1. TiCrN [P4/nmm]: DFT (PBEsol) C33 525.1 GPa, C44 135.0 GPa, polycrystalline Poisson's ratio ν (Hill average) 0.249, vL (polycrystal) 8.965 km s⁻¹, aggregate shear-wave velocity VS 5.180 km s⁻¹, elastic-constant Debye temperature TD 791.8 K
2. TiNb₃S₈ [P3̄m1]: SOGGA11 electronic DOS in a window of about ±0.4 eV centered on the Fermi energy 0.502 states/eV per atom
3. ZrV2CrC4 [R3m]: MACE-MPA-0 (machine-learned potential) B0 306 GPa
4. InTlF₆ [R3̄]: PET-MAD-S 1.6 (machine-learned potential) Hill shear modulus 17.67 GPa, Young's modulus (Voigt–Reuss–Hill average) 43.68 GPa, C11 42.86 GPa, C12 6.28 GPa, C13 27.70 GPa, C33 68.08 GPa
5. cubic ZrCuF6 [Fm-3m]: MVS computed VBM–CBM gap 0.0 eV
6. MgAu₂In [Fm3̄m]: DFT (PBEsol) softest optical mode frequency at q = 0 (negative if unstable) 67.94 cm-1
7. C₁₀H₆Te₂ [P1̄]: DD-r2SCANH computed VBM–CBM gap 3.4 eV
8. VBr₂Cl [Ama2], at the lattice parameters of TiBr₂Cl: r2SCAN meta-GGA net magnetic moment μ 0.5 μB/atom